formula	space group	method	result
orthorhombic ZrPt2In	Pmmm, no. 47	r2SCAN meta-GGA	near-Fermi-level density of states (DOS, window half-width ≈ 0.2 eV) 0.512 states/eV per atom; mean carrier speed at the Fermi energy 4.879 10⁵ m/s; directionally averaged bare plasma frequency 4.656 eV; orientation-averaged ρλ product 13.14 10⁻¹⁶ Ω m²
orthorhombic PdBi2	Cmce, no. 64	EV93	near-Fermi-level density of states (DOS, window half-width ≈ 0.2 eV) 0.470 states/eV per atom